{"formula": "CdAg2SiTe4", "sg": "No. 121", "xc": "r2SCAN's bands fitted to HSE06's (with spin-orbit coupling)", "E_CBM − E_VBM of the bands used (HSE06+SOC) [eV]": 0.90}
{"formula": "beta-GaSe", "sg": "P63/mmc", "xc": "r2SCAN's bands fitted to HSE06's (with spin-orbit coupling)", "E_CBM − E_VBM of the bands used (HSE06+SOC) [eV]": 1.69}
{"formula": "AgGaO2", "sg": "Pna21", "case": "temperature: 300, bands: hse06, carriers: holes, doping: 19", "xc": "r2SCAN's bands fitted to HSE06's (with spin-orbit coupling)", "E_CBM − E_VBM of the bands used (HSE06+SOC) [eV]": 1.78}
{"formula": "ZnHgSeS", "sg": "No. 160", "xc": "r2SCAN's bands fitted to HSE06's (with spin-orbit coupling)", "E_CBM − E_VBM of the bands used (HSE06+SOC) [eV]": 1.23}